DFT results

B3LYP-D4/C-PCM run on first transition state in the aqueous cleavage of the Si-O bond of Si(CH3)(OH)2-OSiH3 (a cluster model of a low-k organosilicate) by acid hydrolysis with H3O⁺, 4 further explicit waters, etchant at 1 mol/L, associative path; at this point: Si-O forms and 2 H transfers finished: distance between the central Si and the leaving O = 1.845 Å, absolute value of the imaginary frequency = 364 cm^-1, silicon–oxygen separation along the forming bond = 1.964 Å, bond angle between the attacking and departing groups = 175 degrees